Calculated properties

compound & symmetry & case & functional & remark & result \\
\hline
ScPdIn5 & P4/mmm & neutral O interstitial, 28-atom cell & HSEsol & - & density of states within about 0.4 eV of the Fermi level 0.313 states/eV per atom \\
K3 Sb2 & C2/c & - & r2SCAN+rVV10 & - & density of states within about 0.2 eV of the Fermi level 0.757 states/eV per atom \\
TiRuAl2 & F-43m & Sc substituting for Ti, 1 in 16 & WC & doubtful: it includes the strain energy of another functional's geometry & substitution energy 0.4 eV \\
Al2 Ga2 N1 P3 & Pm & Cd_Al (site 1 of 4), 1 in 8 & r²SCAN & - & lattice constant a 7.430 Å; lattice constant b 3.676 Å; lattice constant c 10.46 Å; mean distance from the doped site to its 4 nearest neighbours 2.458 Å; change in volume per atom 0.927 % \\